compound & symmetry & system & theory & remark & result \\
\hline
junction between Ba$_{0.5}$Pb$_{0.5}$TiO$_3$ and KNbO$_3$, coherently strained to (001)-oriented Ba$_{0.5}$Pb$_{0.5}$TiO$_3$ & - & - & a dielectric-dependent hybrid with spin–orbit coupling & this method failed a lab check: barrier for electrons & conduction band offset ΔE$_c$ (positive if lower in Ba$_{0.5}$Pb$_{0.5}$TiO$_3$) -0.384 eV \\
junction between ZnCdSe (Zn fraction 0.5) and Cd$_{0.375}$Mg$_{0.625}$S$_{0.3125}$Se$_{0.6875}$, coherently strained to (001)-oriented InP & - & - & HSE06 with spin–orbit coupling & - & conduction band offset ΔE$_c$ (positive if lower in Zn$_{0.5}$Cd$_{0.5}$Se) 0.405 eV; valence band offset ΔE$_v$ (positive if lower in Cd$_{0.375}$Mg$_{0.625}$S$_{0.3125}$Se$_{0.6875}$) 0.599 eV; calculated bandgap of Zn$_{0.5}$Cd$_{0.5}$Se 1.75 eV; calculated bandgap of Cd$_{0.375}$Mg$_{0.625}$S$_{0.3125}$Se$_{0.6875}$ 2.75 eV \\
SnO$_2$(101) (P4$_2$/mnm) on top of As$_2$SO$_6$(001) (P2$_1$2$_1$2) & - & - & r²SCAN+rVV10 with HSE06 band edges & - & valence band offset ΔE$_v$ (positive if lower in As$_2$SO$_6$) -1.10 eV; conduction band offset ΔE$_c$ (positive if lower in As$_2$SO$_6$) -3.97 eV \\
BaCl$_2$(100) (Pnma)/BaAu$_2$O$_4$(112) (I4$_1$/a) stack & - & - & r²SCAN+rVV10 & - & work of separation W$_{sep}$ 0.683 J/m²; shortest film–substrate distance 2.31 Å; interface dipole Δ 0.974 eV \\
CaPtF$_6$(01$\bar{1}$2) (R$\bar{3}$)/CaSnF$_6$(01$\bar{1}$2) (R$\bar{3}$) stack & - & - & r²SCAN+rVV10 & - & work of separation W$_{sep}$ 0.949 J/m²; shortest film–substrate distance 2.23 Å; interface dipole Δ -0.00904 eV \\
Al(110) (Fm$\bar{3}$m)/GaN(11$\bar{2}$0) (P6$_3$mc) stack, fit 2 & - & - & r²SCAN+rVV10 & - & shortest film–substrate distance 1.87 Å; interface dipole Δ -0.393 eV \\
Fm-3m Au(100) on I4/mmm Ba2PbO4(001) & - & - & r²SCAN+rVV10 with HSE06 band edges & this method failed a lab check: a barrier's change between two metals on one substrate & n-type Schottky barrier 0.215 eV; p-type Schottky barrier 2.19 eV \\
Al0.25Ga0.75As/Al0.375Ga0.625As on GaAs(001) & - & - & HSE06 with spin–orbit coupling & - & conduction band offset ΔE$_c$ (positive if lower in Al$_{0.25}$Ga$_{0.75}$As) 0.118 eV; valence band offset ΔE$_v$ (positive if lower in Al$_{0.375}$Ga$_{0.625}$As) 0.0713 eV; calculated bandgap of Al$_{0.25}$Ga$_{0.75}$As 1.62 eV; calculated bandgap of Al$_{0.375}$Ga$_{0.625}$As 1.81 eV \\
AgCl(110) (Fm$\bar{3}$m)/La$_2$Zr$_2$O$_7$(110) (Fd$\bar{3}$m) stack & - & - & r²SCAN+rVV10 & - & work of separation W$_{sep}$ 0.749 J/m²; shortest film–substrate distance 2.14 Å; interface dipole Δ 1.72 eV \\
Ta$_2$Te$_3$(20$\bar{1}$) (C2/m)/NaBr(110) (Fm$\bar{3}$m) contact & - & - & r²SCAN+rVV10 with HSE06 band edges & this method failed a lab check: a barrier's change between two metals on one substrate & n-type Schottky barrier 3.22 eV; p-type Schottky barrier 2.12 eV \\
Hf$_3$InB$_4$ (hafnium indium boride) & P$\bar{6}$m2 & (0001)-oriented surface & DFT-r2SCAN & - & surface formation energy 1.70 J/m² \\
Sn(110) (I4$_1$/amd)/SrO(100) (Fm$\bar{3}$m) stack & - & - & r²SCAN+rVV10 & - & shortest film–substrate distance 2.13 Å; interface dipole Δ 2.01 eV \\